Simulation summary

crystal, case, functional, "length of the Cl–Hf bond formed in the reaction, in the product geometry [Å]", "length of the Nb–O bond formed in the reaction, in the product geometry [Å]"
bare m-HfO2(-111) surface, "ligand transfer O* + NbCl5 → O-NbCl4* + Cl*, which hands Cl to a top Hf atom (originally bonded to 6 O), lateral cell area of 1.31 nm²", r2SCAN+rVV10, 2.41, 1.82